First-principles data

With r2SCAN+rVV10, we obtain for LaTa<sub>2</sub>Ge<sub>2</sub> (No. 139) a net magnetic moment μ of 0.00 μB/atom. Calculations on 6H-Ba<sub>3</sub>Fe<sub>2</sub>WO<sub>9</sub> with DFT-r2SCAN yield a shear modulus of elasticity of 74 GPa and a tensile modulus of 188 GPa. With DFT-r2SCAN, we obtain for HgCd<sub>4</sub>Te<sub>5</sub> (No. 160) an atomic volume of 35.3 Å3/atom. Calculations on hafnium incorporated on the tantalum sublattice in Li<sub>2</sub>TaNbO<sub>6</sub> (No. 146) with r2SCAN, against HSE06's band edges yield a donor ionisation energy (E<sub>C</sub> − E<sub>D</sub>) of 4.13 eV, an acceptor ionization energy of 1.03 eV, a depth of the deepest CTL from the closest band edge of 1.03 eV, a defect-related photoluminescence (PL) peak energy of 2.70 eV and a classical energy barrier to non-radiative capture at the defect of 1.34 eV. Calculations on the (112) surface plane of gamma-zirconium monohydride (No. 131) with DFT-r2SCAN yield a work function of 2.91 eV. As measured, AuSb2 (aurostibite, Pa-3) has a density of 9.91 g/cm³ (calculated from lattice constant, X-ray). Calculations on AuSb2 (C2/c) with DFT-r2SCAN yield a volumetric mass density of 8.81 g/cm^3, a cohesive energy of the solid of 2.88 eV/atom and a D(E<sub>F</sub>) of 0.33 per eV per atom. Calculations on TbP<sub>3</sub>S<sub>6</sub> (No. 11) with DFT-HSE06 (remark: 4f levels left out) yield a theoretical band-gap energy of 0.96 eV. With the study of a defect (r2SCAN+rVV10, against HSE06's band edges), we obtain for an interstitial hydrogen atom in TbSeI (No. 59) an energy of formation of the defect with the Fermi energy at the gap centre, in the growth limit that favours it of 1.82 eV. With RPA, on RPBE's structures, we obtain for the (111) surface plane of Nb<sub>3</sub>Ni (No. 223) a CO adsorption energy (RPA) of -2.23 eV. With DFT-r2SCAN, we obtain for Al<sub>2</sub>VO<sub>5</sub> (No. 63) (remark: the magnetic order is undecided) a max. atomic moment of 0.78 μ_B, a saturation magnetisation μ_0M_s of 0.15 T and an energy change from FM to the most stable non-FM ordering of 0.0 meV per magnetic atom. With DFT-r2SCAN, we obtain for Mg<sub>2</sub>ZrIn<sub>3</sub> (No. 123) a net magnetic moment μ of 0.00 μB/atom. Calculations on the (001) surface plane of Er<sub>4</sub>Ni<sub>3</sub>Si (No. 25) with DFT-r2SCAN (remark: on the first side of (001), with the saddle 0.24 eV below the gas) yield a NH<sub>3</sub> dissociation barrier starting from the gas-phase molecule at the r2SCAN level of 0.00 eV. With DFT-r2SCAN, we obtain for ScHf<sub>5</sub>N<sub>3</sub> (No. 12) a volumetric mass density of 11.76 g/cm^3, an E<sub>hull</sub> (compound itself excluded from the hull) of 75 meV per atom, a cohesive energy of the solid of 6.93 eV/atom and a D(E<sub>F</sub>) of 0.37 per eV per atom. Calculations on the (010) surface plane of Ba<sub>3</sub>Pt<sub>2</sub>Sb<sub>3</sub> (No. 63) (slab: large) with the study of adsorption in BEEF-vdW (on RPBE's structures) yield a BEEF-vdW ensemble standard deviation of the OH adsorption energy of 0.33 eV, a BEEF-vdW ensemble standard deviation of the OOH adsorption energy of 0.43 eV and a BEEF-vdW ensemble uncertainty in the adsorption energy difference between OH and OOH of 0.18 eV. Calculations on ZrP2O7 (Pa-3) with DFT-r2SCAN yield a ΔE<sub>f</sub> of -2.84 eV/atom. Calculations on the (22-1) surface plane of KHo(CO<sub>3</sub>)<sub>2</sub> (No. 15) with DFT-r2SCAN yield an E<sub>surf</sub> of 0.51 J/m². Calculations on monoclinic sodium nickelate (ion: Li, by: interstitial, directions: 1) with HSE06 (on a learned potential's structures, which DFT didn't relax again where its forces were small, with any size correction from that potential's own relaxations, and in HSE06's lattice) yield a lowest barrier to long-range interstitial Li migration with the HSE06 hybrid functional of 0.634 eV. With r2SCAN+rVV10, we obtain for a neutral magnesium monovacancy in magnesium antimonide (No. 206) a change in net magnetic moment per vacancy of 1.37 μ_B. Calculations on Li<sub>3</sub>Mn(IO<sub>3</sub>)<sub>6</sub> (No. 2) with DFT-HSE06 yield a theoretical direct band gap of 2.95 eV. With DFT (LDA), we obtain for BaAg2Ge2 (I4/mmm) a bulk modulus B<sub>0</sub> of 77 GPa. With r2SCANh, we obtain for TlB<sub>15</sub>As<sub>8</sub>P<sub>8</sub> (No. 5) a ΔE<sub>f</sub> of -0.15 eV/atom. Calculations on Y<sub>2</sub>Sc<sub>4</sub>O<sub>9</sub> (No. 165) with DFT-r2SCAN yield a ΔE<sub>f</sub> of -3.81 eV/atom. Calculations on Sr<sub>8</sub>Bi<sub>5</sub>I (No. 82) with DFT-r2SCAN yield an electronic contribution to the dielectric constant from r2SCAN of 9.27. Calculations on Sr<sub>2</sub>FePdO<sub>6</sub> (No. 87) with DFT-r2SCAN yield a max. atomic moment of 2.98 μ_B, a saturation magnetisation μ_0M_s of 0.00 T, a modulus of the electron spin polarization P(E<sub>F</sub>) of 0.00 % and an energy change from FM to the most stable non-FM ordering of -15 meV per magnetic atom. Calculations on the orthorhombic Co2Ga3Nd (100) surface (Cmcm) with RPBE (remark: relaxed again to a c axis 7% longer than its try's) yield a N adsorption energy (RPBE) of -0.81 eV. With DFT (LDA), we obtain for the (01-12) surface plane of Na<sub>6</sub>PdSn<sub>2</sub> (No. 166) a work function of 2.86 eV. With the study of doping limits (r2SCAN, against HSE06's band edges), we obtain for titanium pyroarsenate (No. 15) a CBM energy minus n-type Fermi-level pinning energy of 0.34 eV. Calculations on Cu<sub>2</sub>CdIn<sub>2</sub>Se<sub>5</sub> (No. 8) with DFT-r2SCAN yield an atomic volume of 25.4 Å3/atom. With DFT-r2SCAN, we obtain for the (310) surface plane of Mn<sub>5</sub>Ga (No. 12) (remark: perhaps lowered by a distortion) an E<sub>surf</sub> of 1.45 J/m². With RPBE, we obtain for the (100) surface plane of L12 Cu<sub>3</sub>Au an E<sub>surf</sub> of 1.09 J/m². Calculations on cubic Cl6LiRb2Sb (Fm-3m) with r2SCAN+rVV10 yield an atomic volume of 27.2 Å3/atom. With r2SCAN+rVV10 with independent particles and HSE06's gap, at long wavelengths, we obtain for MgMnTe<sub>2</sub> (No. 115) (gap: HSE06, wavelength: 589, thickness: 500) a static refractive index in the independent-particle approximation of 2.37 and a zero-frequency birefringence at the independent-particle level of 0.028.